{"compound": "ordered Mg0.25Hg0.75S0.75Se0.25(11-20) surface", "space_group": "R3m, No. 160", "system": "10.4 Å thin film", "method": "GGA-PBEsol", "E_surf [J m-2]": 0.30}
{"compound": "As1 In4 N2 P1", "space_group": "R3m, No. 160", "system": "S(N) defect (site 2 of 2), substitution level 1/8", "method": "mBEEF", "density of states N(E) averaged over approximately EF ± 0.4 eV [states/eV per atom]": 0.097}
{"compound": "ordered Ba2SeI0.5Br0.5", "space_group": "P2/m, No. 10", "system": "neutral H(i) defect, 32-atom cell, chemical potentials of the pure elements", "method": "r2SCAN+SOC", "remark": "doubtful: it includes the strain energy of another functional's geometry", "energy of formation [eV]": -0.61}
{"compound": "intermetallic ScZr2Al", "space_group": "P4/mmm, No. 123", "method": "r²SCAN", "heat of formation [eV per atom]": -0.29}
{"compound": "potassium thallium bromide K2TlBr3", "space_group": "Immm, No. 71", "system": "(010) facet, 6.5 Å thin film", "method": "HSE", "calculated electronic band gap [eV]": 4.93}
{"compound": "lithium thallium chloride Li2TlCl3", "space_group": "Immm, No. 71", "system": "(010) facet, 5.1 Å thin film", "method": "HSE", "valence band maximum below the vacuum level [eV]": 7.62}
{"compound": "Sr3Au4Cu2", "space_group": "C2/m", "method": "r²SCAN", "density of states N(E) averaged over approximately EF ± 0.4 eV [states/eV per atom]": 0.375}
{"compound": "ordered Hf0.75Ti0.25N", "space_group": "P4/mmm, No. 123", "system": "neutral v(Hf) defect (site 2 of 2), supercell of 32 atoms", "method": "r2SCAN+SOC", "density of states N(E) averaged over approximately EF ± 0.4 eV [states/eV per atom]": 0.340}
{"compound": "intermetallic PdAuIn2", "space_group": "P4/mmm, No. 123", "method": "PET-OMAD-S (machine-learned potential)", "elastic stiffness c44 [GPa]": 18.86, "polycrystalline Poisson's ratio ν (Hill average)": 0.454, "longitudinal wave velocity of the polycrystalline aggregate [km/s]": 3.151, "transverse elastic wave velocity in the polycrystal [km/s]": 0.918, "θD^el [K]": 118.2}
{"compound": "Ag1 La3 Se7 Si1", "space_group": "P6_3, No. 173", "system": "Sb(Se) defect (site 1 of 3), substitution level 1/28", "method": "r2SCAN+D3(BJ)-ATM", "remark": "doubtful: it includes the strain energy of another functional's geometry", "energy of substitution [eV]": 2.99}
{"compound": "palladium gallium arsenide Pd7GaAs2", "space_group": "I4/mmm, No. 139", "system": "(100) facet, 7.9 Å thin film", "method": "r2SCAN+SOC", "density of states N(E) averaged over approximately EF ± 0.2 eV [states/eV per atom]": 0.398}
{"compound": "Sc5BiTe4", "space_group": "Immm", "method": "GGA-PBEsol", "density of states N(E) averaged over approximately EF ± 0.2 eV [states/eV per atom]": 0.645}
{"compound": "gadolinium lanthanum oxide GdLa2O3", "space_group": "P-3m1, No. 164", "system": "(10-10) facet, 6.1 Å thin film", "method": "HSE", "calculated electronic band gap [eV]": 0.00}
{"compound": "intermetallic Pd8InGa2(001) surface", "space_group": "Immm, No. 71", "system": "12.1 Å thin film", "method": "HSE", "calculated electronic band gap [eV]": 0.00}
{"compound": "intermetallic Y3Pd2Zn", "space_group": "P4/mmm, No. 123", "system": "Li(Pd) defect, substitution level 1/8", "method": "SCAN+rVV10", "remark": "doubtful: it includes the strain energy of another functional's geometry", "energy of substitution [eV]": 1.83}
{"compound": "rubidium nickel oxide Rb3NiO2", "system": "slab cut parallel to the (100) plane, thickness t ≈ 9 Å", "method": "MS-B86bl", "maximum local spin moment [Bohr magnetons]": 0.849}
{"compound": "Pt3Pd3Ge2Si", "space_group": "P-6", "system": "Ga substituting for Si, 25% Ga", "method": "r²SCAN", "a-axis length [Å]": 6.535, "unit-cell edge length c [Å]": 3.685, "average bond length at the dopant site (9 nearest neighbors) [Å]": 2.611, "relative change in volume per atom [%]": 0.358}
{"compound": "SrNiCu2", "space_group": "R3m", "method": "GGA-PBEsol", "heat of formation [eV per atom]": -0.03}
{"compound": "Ge2S3Se", "space_group": "Cm", "method": "r2SCAN+D3(BJ)", "heat of formation [eV per atom]": -0.39}
{"compound": "Mg2HfPd9", "space_group": "P4/mmm", "method": "WC", "density of states N(E) averaged over approximately EF ± 0.4 eV [states/eV per atom]": 0.802}
{"compound": "strontium calcium molybdenum nitride Sr2CaMoN4", "space_group": "Pmn2_1, No. 31", "system": "neutral Sr(i) defect, supercell of 32 atoms", "method": "DD-PBE0", "calculated widest DOS gap near the Fermi level EF [eV]": 2.236, "calculated electronic gap between occupied and empty levels [eV]": 1.423}
{"compound": "ordered Cd0.2Zn0.8S0.8Se0.2", "space_group": "I-4m2, No. 119", "method": "GGA-PBEsol", "reciprocal of the direction-averaged inverse hole effective mass [m₀]": 0.322, "G_VRH [GPa]": 28.83, "modulus of elasticity (Hill average) [GPa]": 76.32, "elastic stiffness c11 [GPa]": 118.6, "elastic stiffness c12 [GPa]": 36.12}
{"compound": "intermetallic V2Al3(001) surface", "space_group": "P4_132, No. 213", "system": "10.0 Å thin film", "method": "r²SCAN", "mean distance to the closest neighbouring atom [Å]": 2.547, "distance between the top and bottom atomic planes of the slab [Å]": 9.160, "shortest interatomic distance [Å]": 2.308}
{"compound": "MgIn12Sn3", "space_group": "P4/mmm", "system": "neutral Mg-on-In antisite (site 4 of 5), 32-atom cell", "method": "GGA-PBEsol", "density of states N(E) averaged over approximately EF ± 0.4 eV [states/eV per atom]": 0.432}